- La_Hf in an amorphous-HfO$_2$ stack between TiN(001) electrodes carrying 5.2×10¹⁴ additional O per cm², N = 8.6×10¹³ cm⁻², a-HfO$_2$ site coordinated to 7 O, 9.5 Å from the electrode's outermost plane at interface 2: HSE (remark: one site in one model) charge state at the electrode's Fermi level -1 e, number of Bader electrons that the electrode gains from the defect -0.32, length of the La atom's shortest bond, to O 2.28 Å, Bader charge of the La atom 2.21 e
- H on O's site in a stack of monoclinic ZrO2(010) between TiN(001) electrodes with 5.5 more O per nm², 10.0 Å from the electrode's outer plane at interface 1, in the monoclinic ZrO2, at a site bonded to 3 Zr, 9.2×10¹³ per cm²: r²SCAN (remark: one site in one model) charge state at the electrode's Fermi level 1 e, number of Bader electrons that the electrode gains from the defect 0.36, Bader charge of the H atom -0.63 e, length of the H atom's shortest bond, to Zr 2.13 Å